compound, space group, case, functional, remark, result, measured
(100)-oriented Hg3Cd2SeTe4 surface, "Imm2, orthorhombic", 9.1 Å thick, DFT (PBE), -, ionization energy 5.18 eV, -
ScInO3, "P6_3/mmc, hexagonal", "neutral In antisite on the Sc site, 30-atom cell, chemical potentials of the pure elements", PBE+rVV10L, doubtful: it includes the strain energy of another functional's geometry, formation energy 4.98 eV, -
zirconium silicon selenide (ZrSiSe), "P4/nmm, tetragonal", "(100) surface, 9.0 Å thick", r2SCAN meta-GGA, doubtful: it includes the strain energy of another functional's geometry, surface energy 1.66 J/m², -
SbVS4, "P-6m2, hexagonal", "Ge substituting for Sb, substituted fraction x = 1/4", MACE-MPA-0 (machine-learned potential), doubtful: it includes the strain energy of another functional's geometry, substitution energy -0.03 eV, -
(100)-oriented TiZrGeSi3 surface, "C2, monoclinic", 10.9 Å thick, r2SCAN meta-GGA, -, density of states within about 0.2 eV of the Fermi level 0.451 states/eV per atom, -
WNbS2Se2, "P-6m2, hexagonal", "Sb substituting for W, doped with 25% antimony", r²SCAN+rVV10, doubtful, density of states within about 0.4 eV of the Fermi level 0.510 states/eV per atom, -
sodium bismuth sulfide (NaBiS2), "Fdd2, orthorhombic", -, DFT (PBE), -, lattice constant a 8.132 Å; lattice constant b 11.79 Å; lattice constant c 8.163 Å; density 5.024 g/cm³; mean distance to the nearest neighbour 2.721 Å; shortest distance between two atoms 2.670 Å, -
rock-salt ZnO, Fm-3m, "(110) surface, 12.1 Å film", PBEsol+D3(BJ), -, electron affinity 4.78 eV, ZnO (P63mc): electron affinity 4.5 eV
(001)-oriented anatase hafnium oxide surface, -, 7.9 Å thick, PW91, -, ionization energy 5.96 eV, -
(100)-oriented WTa surface, "Cmmm, orthorhombic", 11.2 Å thick, PW91, doubtful: it includes the strain energy of another functional's geometry, surface energy 3.43 J/m², -
galena (lead sulfide), -, "(001) surface, 8.9 Å thick", DFT (PBEsol), -, surface energy 0.31 J/m², -
BAs, -, "neutral As vacancy in a sheet, 32-atom cell", DFT (PBEsol), -, net spin moment of the cell 1 μB; largest spin moment on one atom 0.159 μB, -